Calculated properties

[SevenNet-0 (machine-learned potential)] La2RuAlO6 (P4/mmm), at 5 GPa: volume = 12 Å³ per atom